Bi$_{2}$Mg (Pnnm, no. 58); r2SCAN, intrinsic part, bands filled at 300 K; spin Hall conductivity in r2SCAN: 442 ħ/e S/cm; spin Hall conductivity in r2SCAN with the spin along its own flow: 374 ħ/e S/cm